Calculated properties

Ca3Ni6RuB2 [R-3m] | DFT-r2SCAN | volume-specific absorption cross-section σ_abs/V of a small sphere in H₂O (400–700 nm) 20 μm²/μm³ | volume-specific absorption cross-section σ_abs/V of a small sphere in H₂O (700–1350 nm) 5.0 μm²/μm³
LaScIn [P4/nmm] | DFT-r2SCAN | volume-specific absorption cross-section σ_abs/V of a small sphere in H₂O (400–700 nm) 20 μm²/μm³ | volume-specific absorption cross-section σ_abs/V of a small sphere in H₂O (700–1350 nm) 5.2 μm²/μm³
Sr4GaAs4 [P42/nmc] | r2SCAN+rVV10 | volume-specific absorption cross-section σ_abs/V of a small sphere in H₂O (400–700 nm) 7.6 μm²/μm³ | volume-specific absorption cross-section σ_abs/V of a small sphere in H₂O (700–1350 nm) 7.0 μm²/μm³
Y8Ge3PS4 [R-3m] | DFT-r2SCAN | volume-specific absorption cross-section σ_abs/V of a small sphere in H₂O (400–700 nm) 15 μm²/μm³ | volume-specific absorption cross-section σ_abs/V of a small sphere in H₂O (700–1350 nm) 6.5 μm²/μm³
ScHfNiPt [F-43m] | DFT-r2SCAN | volume-specific absorption cross-section σ_abs/V of a small sphere in H₂O (400–700 nm) 22 μm²/μm³ | volume-specific absorption cross-section σ_abs/V of a small sphere in H₂O (700–1350 nm) 9.0 μm²/μm³
Mg3AgGa [C2/m] | DFT-r2SCAN | volume-specific absorption cross-section σ_abs/V of a small sphere in H₂O (400–700 nm) 7.1 μm²/μm³ | volume-specific absorption cross-section σ_abs/V of a small sphere in H₂O (700–1350 nm) 2.3 μm²/μm³
La3Au2 [P4/mbm] | DFT-r2SCAN | volume-specific absorption cross-section σ_abs/V of a small sphere in H₂O (400–700 nm) 34 μm²/μm³ | volume-specific absorption cross-section σ_abs/V of a small sphere in H₂O (700–1350 nm) 4.2 μm²/μm³
LaNiSn2 [Cmcm] | DFT-r2SCAN | volume-specific absorption cross-section σ_abs/V of a small sphere in H₂O (400–700 nm) 15 μm²/μm³ | volume-specific absorption cross-section σ_abs/V of a small sphere in H₂O (700–1350 nm) 6.5 μm²/μm³
Ba3Ag2 [I4/mmm] | r2SCAN+rVV10 | volume-specific absorption cross-section σ_abs/V of a small sphere in H₂O (400–700 nm) 27 μm²/μm³ | volume-specific absorption cross-section σ_abs/V of a small sphere in H₂O (700–1350 nm) 12 μm²/μm³
SrRhZn2Ga [P4/mmm] | DFT-r2SCAN | volume-specific absorption cross-section σ_abs/V of a small sphere in H₂O (400–700 nm) 12 μm²/μm³ | volume-specific absorption cross-section σ_abs/V of a small sphere in H₂O (700–1350 nm) 5.4 μm²/μm³
MnNiPdGa [F-43m] | DFT-r2SCAN | volume-specific absorption cross-section σ_abs/V of a small sphere in H₂O (400–700 nm) 22 μm²/μm³ | volume-specific absorption cross-section σ_abs/V of a small sphere in H₂O (700–1350 nm) 8.0 μm²/μm³
Co2Ga5 [P6_3/mmc] | DFT-r2SCAN | volume-specific absorption cross-section σ_abs/V of a small sphere in H₂O (400–700 nm) 9.5 μm²/μm³ | volume-specific absorption cross-section σ_abs/V of a small sphere in H₂O (700–1350 nm) 4.3 μm²/μm³
CuInGa [P4_2/mmc] | DFT-r2SCAN | volume-specific absorption cross-section σ_abs/V of a small sphere in H₂O (400–700 nm) 8.2 μm²/μm³ | volume-specific absorption cross-section σ_abs/V of a small sphere in H₂O (700–1350 nm) 3.2 μm²/μm³
Fe2Pd2Pt [Immm] | DFT-r2SCAN | volume-specific absorption cross-section σ_abs/V of a small sphere in H₂O (400–700 nm) 12 μm²/μm³ | volume-specific absorption cross-section σ_abs/V of a small sphere in H₂O (700–1350 nm) 5.4 μm²/μm³
Ti4Ru3Ga [P4/mmm] | DFT-r2SCAN | volume-specific absorption cross-section σ_abs/V of a small sphere in H₂O (400–700 nm) 7.7 μm²/μm³ | volume-specific absorption cross-section σ_abs/V of a small sphere in H₂O (700–1350 nm) 3.1 μm²/μm³
Ca2Pt3CuGe4 [P-4m2] | DFT-r2SCAN | volume-specific absorption cross-section σ_abs/V of a small sphere in H₂O (400–700 nm) 31 μm²/μm³ | volume-specific absorption cross-section σ_abs/V of a small sphere in H₂O (700–1350 nm) 5.0 μm²/μm³
RbSn4S8 [C2/m] | r2SCAN+rVV10 | volume-specific absorption cross-section σ_abs/V of a small sphere in H₂O (400–700 nm) 0.88 μm²/μm³ | volume-specific absorption cross-section σ_abs/V of a small sphere in H₂O (700–1350 nm) 4.6 μm²/μm³
NbNi4Zn5 [P4/mmm] | DFT-r2SCAN | volume-specific absorption cross-section σ_abs/V of a small sphere in H₂O (400–700 nm) 20 μm²/μm³ | volume-specific absorption cross-section σ_abs/V of a small sphere in H₂O (700–1350 nm) 4.9 μm²/μm³
Ca2Ag5Zn2Al [P4/mbm] | DFT-r2SCAN | volume-specific absorption cross-section σ_abs/V of a small sphere in H₂O (400–700 nm) 23 μm²/μm³ | volume-specific absorption cross-section σ_abs/V of a small sphere in H₂O (700–1350 nm) 2.0 μm²/μm³
CrCoNi2 [I-4m2] | DFT-r2SCAN | volume-specific absorption cross-section σ_abs/V of a small sphere in H₂O (400–700 nm) 9.1 μm²/μm³ | volume-specific absorption cross-section σ_abs/V of a small sphere in H₂O (700–1350 nm) 3.4 μm²/μm³
Ba2Ag3InSb4 [P-4m2] | r2SCAN+rVV10 | volume-specific absorption cross-section σ_abs/V of a small sphere in H₂O (400–700 nm) 14 μm²/μm³ | volume-specific absorption cross-section σ_abs/V of a small sphere in H₂O (700–1350 nm) 7.9 μm²/μm³
SnSiP3 [Pnma] | DFT-r2SCAN | volume-specific absorption cross-section σ_abs/V of a small sphere in H₂O (400–700 nm) 9.7 μm²/μm³ | volume-specific absorption cross-section σ_abs/V of a small sphere in H₂O (700–1350 nm) 3.7 μm²/μm³
HfPd8Zn2 [C2/m] | DFT-r2SCAN | volume-specific absorption cross-section σ_abs/V of a small sphere in H₂O (400–700 nm) 15 μm²/μm³ | volume-specific absorption cross-section σ_abs/V of a small sphere in H₂O (700–1350 nm) 4.4 μm²/μm³
YIrCu4 [F-43m] | DFT-r2SCAN | volume-specific absorption cross-section σ_abs/V of a small sphere in H₂O (400–700 nm) 18 μm²/μm³ | volume-specific absorption cross-section σ_abs/V of a small sphere in H₂O (700–1350 nm) 3.8 μm²/μm³